Crystal, Symmetry, Functional, Result
AuLaCaTe3, P21/m, r2SCAN+rVV10, energy offset between the first and second valence bands 0.34 eV
KSbIF3, P-1, r2SCAN meta-GGA, electron effective mass at 15° from the a axis 0.76 m₀; conduction-band effective mass at 6° to the b direction 1.3 m₀; electron m* at 8° relative to the a–b plane normal 2.0 m₀